Relaxed structures from a DFT study of these cases:
- the Mn-C pair (Mn on Ru's site and interstitial C) in Ru (P63/mmc); 96-site supercell
- Mn on Ru's site in Ru (P63/mmc); 96-site supercell
- interstitial C in Ru (P63/mmc); 96-site supercell

They can include metastable forms, forms that only their symmetry keeps from distorting, and reference structures, such as a clean host or a free molecule. Many lattices were held, and may come from another functional. Learned potentials proposed many of the starting structures, and made any amorphous part.

A supercell with Mn in place of Ru (1 Mn and 95 Ru atoms, net moment 1.6 μB), relaxed in r2SCAN:
96
Lattice="10.8325 0 0 -5.4162 9.3812 0 0 0 12.8055" pbc="T T T"
Mn 0 1.564 1.067
Ru 2.713 1.566 1.067
Ru 5.416 1.562 1.067
Ru 8.119 1.566 1.067
Ru -1.359 3.912 1.067
Ru 1.359 3.912 1.067
Ru 4.06 3.908 1.067
Ru 6.772 3.908 1.067
Ru -2.707 6.255 1.067
Ru 0 6.253 1.067
Ru 2.707 6.255 1.067
Ru 5.416 6.257 1.067
Ru -4.062 8.594 1.067
Ru -1.355 8.6 1.067
Ru 1.355 8.6 1.067
Ru 4.062 8.594 1.067
Ru 1.351 0.784 3.206
Ru 4.063 0.782 3.202
Ru 6.77 0.782 3.202
Ru 9.482 0.784 3.206
Ru 0 3.123 3.206
Ru 2.706 3.126 3.198
Ru 5.416 3.127 3.202
Ru 8.126 3.126 3.198
Ru -1.355 5.472 3.202
Ru 1.355 5.472 3.202
Ru 4.062 5.472 3.202
Ru 6.77 5.472 3.202
Ru -2.708 7.817 3.202
Ru 0 7.818 3.202
Ru 2.708 7.817 3.202
Ru 5.416 7.82 3.198
Ru 0 1.564 5.331
Ru 2.709 1.564 5.336
Ru 5.416 1.564 5.337
Ru 8.123 1.564 5.336
Ru -1.355 3.909 5.336
Ru 1.355 3.909 5.336
Ru 4.061 3.908 5.334
Ru 6.772 3.908 5.334
Ru -2.708 6.254 5.337
Ru 0 6.254 5.335
Ru 2.708 6.254 5.337
Ru 5.416 6.256 5.334
Ru -4.062 8.598 5.336
Ru -1.354 8.599 5.335
Ru 1.354 8.599 5.335
Ru 4.062 8.598 5.336
Ru 1.354 0.782 7.47
Ru 4.063 0.782 7.47
Ru 6.77 0.782 7.47
Ru 9.478 0.782 7.47
Ru 0 3.127 7.47
Ru 2.707 3.126 7.47
Ru 5.416 3.127 7.47
Ru 8.126 3.126 7.47
Ru -1.354 5.473 7.47
Ru 1.354 5.473 7.47
Ru 4.062 5.472 7.47
Ru 6.77 5.472 7.47
Ru -2.708 7.817 7.47
Ru 0 7.818 7.47
Ru 2.708 7.817 7.47
Ru 5.416 7.819 7.47
Ru 0 1.564 9.609
Ru 2.709 1.564 9.604
Ru 5.416 1.564 9.602
Ru 8.123 1.564 9.604
Ru -1.355 3.909 9.604
Ru 1.355 3.909 9.604
Ru 4.061 3.908 9.605
Ru 6.772 3.908 9.605
Ru -2.708 6.254 9.602
Ru 0 6.254 9.605
Ru 2.708 6.254 9.602
Ru 5.416 6.256 9.605
Ru -4.062 8.598 9.604
Ru -1.354 8.599 9.605
Ru 1.354 8.599 9.605
Ru 4.062 8.598 9.604
Ru 1.351 0.784 11.734
Ru 4.063 0.782 11.738
Ru 6.77 0.782 11.738
Ru 9.482 0.784 11.734
Ru 0 3.123 11.734
Ru 2.706 3.126 11.742
Ru 5.416 3.127 11.737
Ru 8.126 3.126 11.742
Ru -1.355 5.472 11.738
Ru 1.355 5.472 11.738
Ru 4.062 5.472 11.737
Ru 6.77 5.472 11.737
Ru -2.708 7.817 11.738
Ru 0 7.818 11.738
Ru 2.708 7.817 11.738
Ru 5.416 7.82 11.742

A supercell with Mn in place of Ru and interstitial C (1 C, 1 Mn and 95 Ru atoms, net moment 2.2 μB), relaxed in r2SCAN:
97
Lattice="10.8325 0 0 -5.4162 9.3812 0 0 0 12.8055" pbc="T T T"
C 0 0.038 0.033
Ru 2.738 1.585 1.086
Ru 5.416 1.558 1.066
Ru 8.094 1.585 1.086
Mn 0 1.672 1.131
Ru -1.36 3.914 1.068
Ru 1.36 3.914 1.068
Ru 4.059 3.91 1.066
Ru 6.774 3.91 1.066
Ru 5.416 6.224 1.088
Ru -2.704 6.256 1.067
Ru 0 6.255 1.07
Ru 2.704 6.256 1.067
Ru -3.976 8.555 1.107
Ru -1.363 8.596 1.068
Ru 1.363 8.596 1.068
Ru 3.976 8.555 1.107
Ru 1.358 0.79 3.219
Ru 4.066 0.783 3.209
Ru 6.767 0.783 3.209
Ru 9.474 0.79 3.219
Ru 0 3.131 3.219
Ru 2.708 3.13 3.201
Ru 5.416 3.126 3.197
Ru 8.124 3.13 3.201
Ru -1.355 5.471 3.205
Ru 1.355 5.471 3.205
Ru 4.06 5.468 3.208
Ru 6.772 5.468 3.208
Ru -2.696 7.809 3.229
Ru 0 7.821 3.204
Ru 2.696 7.809 3.229
Ru 5.416 7.816 3.221
Ru 0 1.565 5.33
Ru 2.711 1.566 5.337
Ru 5.416 1.566 5.338
Ru 8.121 1.566 5.337
Ru -1.356 3.911 5.342
Ru 1.356 3.911 5.342
Ru 4.063 3.908 5.334
Ru 6.769 3.908 5.334
Ru -2.706 6.25 5.341
Ru 0 6.253 5.335
Ru 2.706 6.25 5.341
Ru 5.416 6.252 5.335
Ru -4.061 8.597 5.341
Ru -1.351 8.6 5.34
Ru 1.351 8.6 5.34
Ru 4.061 8.597 5.341
Ru 1.356 0.784 7.469
Ru 4.066 0.782 7.468
Ru 6.766 0.782 7.468
Ru 9.476 0.784 7.469
Ru 0 3.132 7.469
Ru 2.708 3.131 7.465
Ru 5.416 3.128 7.473
Ru 8.124 3.131 7.465
Ru -1.353 5.474 7.471
Ru 1.353 5.474 7.471
Ru 4.062 5.471 7.467
Ru 6.771 5.471 7.467
Ru -2.704 7.816 7.47
Ru 0 7.817 7.471
Ru 2.704 7.816 7.47
Ru 5.416 7.819 7.469
Ru 0 1.575 9.589
Ru 2.722 1.576 9.573
Ru 5.416 1.563 9.602
Ru 8.11 1.576 9.573
Ru -1.357 3.913 9.601
Ru 1.357 3.913 9.601
Ru 4.059 3.913 9.604
Ru 6.773 3.913 9.604
Ru 5.416 6.246 9.578
Ru -2.706 6.252 9.598
Ru 0 6.256 9.609
Ru 2.706 6.252 9.598
Ru -4.055 8.596 9.588
Ru -1.349 8.6 9.6
Ru 1.349 8.6 9.6
Ru 4.055 8.596 9.588
Ru 1.435 0.831 11.699
Ru 4.054 0.787 11.737
Ru 6.779 0.787 11.737
Ru 9.398 0.831 11.699
Ru 2.707 3.12 11.74
Ru 5.416 3.129 11.734
Ru 8.126 3.12 11.74
Ru 0 3.151 11.727
Ru -1.356 5.471 11.738
Ru 1.356 5.471 11.738
Ru 4.069 5.48 11.738
Ru 6.763 5.48 11.738
Ru 5.416 7.74 11.712
Ru -2.679 7.801 11.719
Ru 0 7.823 11.738
Ru 2.679 7.801 11.719

A supercell with Mn in place of Ru and interstitial C (1 C, 1 Mn and 95 Ru atoms, net moment 2 μB), relaxed in r2SCAN:
97
Lattice="10.8325 0 0 -5.4162 9.3812 0 0 0 12.8055" pbc="T T T"
Mn 0 1.528 1.042
Ru -1.444 3.857 1.027
Ru 1.444 3.857 1.027
Ru -2.74 6.275 1.047
Ru 2.74 6.275 1.047
Ru 0 6.353 1.027
Ru 2.721 1.572 1.066
Ru 5.416 1.562 1.064
Ru 8.112 1.572 1.066
Ru 4.056 3.904 1.066
Ru 6.777 3.904 1.066
Ru 5.416 6.254 1.067
Ru -4.059 8.596 1.069
Ru -1.348 8.596 1.066
Ru 1.348 8.596 1.066
Ru 4.059 8.596 1.069
C 0 4.682 2.129
Ru 1.348 0.786 3.21
Ru 4.06 0.78 3.203
Ru 6.772 0.78 3.203
Ru 9.485 0.786 3.21
Ru 0 3.024 3.237
Ru 2.735 3.108 3.216
Ru 5.416 3.13 3.202
Ru 8.097 3.108 3.216
Ru -1.441 5.523 3.242
Ru 1.441 5.523 3.242
Ru 4.056 5.477 3.203
Ru 6.777 5.477 3.203
Ru -2.709 7.81 3.203
Ru 2.709 7.81 3.203
Ru 5.416 7.819 3.202
Ru 0 7.85 3.222
Ru 2.711 1.561 5.341
Ru 5.416 1.563 5.332
Ru 8.121 1.561 5.341
Ru 4.066 3.906 5.34
Ru 6.767 3.906 5.34
Ru 5.416 6.253 5.337
Ru -4.06 8.598 5.339
Ru -1.356 8.603 5.341
Ru 1.356 8.603 5.341
Ru 4.06 8.598 5.339
Ru 0 1.547 5.359
Ru -1.362 3.903 5.354
Ru 1.362 3.903 5.354
Ru -2.722 6.26 5.366
Ru 0 6.262 5.353
Ru 2.722 6.26 5.366
Ru 1.356 0.778 7.475
Ru 4.064 0.782 7.469
Ru 6.769 0.782 7.469
Ru 9.477 0.778 7.475
Ru 0 3.124 7.47
Ru 2.71 3.123 7.47
Ru 5.416 3.125 7.469
Ru 8.122 3.123 7.47
Ru -1.356 5.474 7.472
Ru 1.356 5.474 7.472
Ru 4.065 5.472 7.474
Ru 6.767 5.472 7.474
Ru -2.709 7.819 7.473
Ru 0 7.821 7.47
Ru 2.709 7.819 7.473
Ru 5.416 7.818 7.469
Ru 0 1.56 9.608
Ru 2.711 1.562 9.598
Ru 5.416 1.564 9.603
Ru 8.122 1.562 9.598
Ru -1.358 3.908 9.601
Ru 1.358 3.908 9.601
Ru 4.064 3.907 9.601
Ru 6.768 3.907 9.601
Ru -2.712 6.256 9.602
Ru 0 6.256 9.602
Ru 2.712 6.256 9.602
Ru 5.416 6.257 9.606
Ru -4.064 8.597 9.605
Ru -1.356 8.601 9.601
Ru 1.356 8.601 9.601
Ru 4.064 8.597 9.605
Ru 1.352 0.781 11.729
Ru 4.061 0.78 11.734
Ru 6.771 0.78 11.734
Ru 9.481 0.781 11.729
Ru 0 3.117 11.71
Ru 2.72 3.117 11.712
Ru 5.416 3.129 11.734
Ru 8.113 3.117 11.712
Ru -1.362 5.477 11.72
Ru 1.362 5.477 11.72
Ru 4.067 5.474 11.732
Ru 6.766 5.474 11.732
Ru -2.712 7.822 11.732
Ru 0 7.831 11.709
Ru 2.712 7.822 11.732
Ru 5.416 7.821 11.747

A supercell with Mn in place of Ru and interstitial C (1 C, 1 Mn and 95 Ru atoms, net moment 2 μB), relaxed in r2SCAN:
97
Lattice="10.8325 0 0 -5.4162 9.3812 0 0 0 12.8055" pbc="T T T"
Mn 0.02 1.575 1.106
Ru 2.712 1.564 1.068
Ru 5.404 1.57 1.095
Ru 8.121 1.578 1.089
Ru -1.356 3.915 1.073
Ru 1.356 3.912 1.068
Ru 4.062 3.909 1.07
Ru 6.771 3.913 1.073
Ru 2.707 6.24 1.095
Ru -2.707 6.255 1.062
Ru -0.003 6.251 1.072
Ru 5.42 6.253 1.073
Ru -4.058 8.595 1.073
Ru -1.358 8.599 1.072
Ru 1.348 8.596 1.085
Ru 4.073 8.59 1.089
Ru 1.352 0.783 3.211
Ru 4.058 0.782 3.205
Ru 6.767 0.783 3.203
Ru 9.482 0.784 3.212
Ru 0 3.125 3.211
Ru 2.705 3.125 3.196
Ru 5.413 3.129 3.206
Ru 8.126 3.13 3.199
Ru -1.356 5.473 3.201
Ru 1.352 5.469 3.205
Ru 4.063 5.469 3.206
Ru 6.772 5.473 3.203
Ru -2.709 7.815 3.201
Ru -0.004 7.816 3.202
Ru 2.708 7.814 3.203
Ru 5.42 7.818 3.199
Ru 0.003 1.565 5.328
Ru 2.709 1.565 5.338
Ru 5.412 1.566 5.337
Ru 8.123 1.567 5.337
Ru -1.354 3.912 5.335
Ru 1.356 3.908 5.338
Ru 4.059 3.907 5.335
Ru 6.768 3.911 5.331
Ru 2.708 6.249 5.337
Ru -2.709 6.254 5.339
Ru -0.002 6.251 5.331
Ru 5.417 6.251 5.331
Ru -4.059 8.598 5.335
Ru -1.358 8.599 5.331
Ru 1.351 8.598 5.334
Ru 4.064 8.596 5.337
Ru 8.126 3.142 7.435
Ru -0.012 7.811 7.44
Ru 5.43 7.812 7.435
Ru 1.359 0.782 7.465
Ru 4.058 0.783 7.464
Ru 6.762 0.785 7.451
Ru 9.486 0.786 7.451
Ru 0.003 3.131 7.465
Ru 2.707 3.126 7.474
Ru 5.413 3.131 7.465
Ru -1.351 5.472 7.468
Ru 1.353 5.468 7.464
Ru 4.064 5.467 7.465
Ru 6.768 5.471 7.467
Ru -2.707 7.82 7.468
Ru 2.707 7.809 7.451
Ru 0.029 1.58 9.592
Ru 2.71 1.561 9.604
Ru 5.387 1.582 9.583
Ru 8.126 1.668 9.561
Ru -1.362 3.905 9.605
Ru 1.353 3.911 9.604
Ru 4.064 3.91 9.605
Ru 6.779 3.906 9.603
Ru 2.709 6.219 9.583
Ru -2.708 6.254 9.598
Ru 0.001 6.264 9.604
Ru 5.419 6.263 9.603
Ru 4.153 8.549 9.561
Ru -4.069 8.594 9.605
Ru -1.345 8.596 9.604
Ru 1.271 8.551 9.565
C 8.144 0.011 10.673
Ru 1.347 0.785 11.733
Ru 4.068 0.787 11.739
Ru -0.001 3.119 11.733
Ru 2.707 3.126 11.745
Ru 5.416 3.12 11.738
Ru -1.351 5.472 11.737
Ru 1.362 5.475 11.739
Ru 4.056 5.475 11.738
Ru 6.768 5.471 11.738
Ru -2.707 7.82 11.737
Ru 6.686 0.833 11.777
Ru 9.563 0.83 11.805
Ru 8.127 3.162 11.762
Ru 2.71 7.719 11.777
Ru -0.027 7.802 11.756
Ru 5.448 7.802 11.762
